DFT results

Calculations on Al6ZnRu5 in Immm with r2SCAN yield a cell volume per atom of 13 Å3/atom.
Calculations on Pr2Br5 in P21/m with HSE06 (remark: 4f levels left out) yield a calculated energy gap of 0.9 eV.
With r2SCAN, we obtain for CoW4Si2 in Cmmm a mass per unit volume of 14.81 g/cm^3, an E_compound − E_competing phases of 130 meV/atom, a cohesive energy of 6.67 eV/atom and a total DOS at the Fermi energy of 0.55 per eV per atom.
With r2SCAN, we obtain for TiSO6H2 in Pnma an E_compound − E_competing phases of 33 meV/atom.
Calculations on SnInZnN3 in Cc with r2SCAN+rVV10 yield an E_f of -0.1 eV/atom.
With r2SCAN, we obtain for SnRu2LaN in Cmcm an E_f of -0.6 eV/atom.
Calculations on neutral Va_O in Nb8Mn3O16 in Cm (O-rich) with r2SCAN yield a defect formation energy of 5.3 eV.
With r2SCAN, we obtain for Ti4In2N3 in R-3m an E_compound − E_competing phases of 31 meV/atom.